Computed values

We ran HSE06 on InIrRhTi in I-4m2 ((001) biaxial strain, ε = +1%) and found that its average DOS within approximately ±0.2 eV of the Fermi level is 0.230 states/eV per atom, its mean magnitude of the group velocity on the Fermi surface is 7.616 10⁵ m/s, its elastic strain energy is 3.022 meV atom⁻¹ and its mean biaxial stress (tension positive) is 3.003 GPa.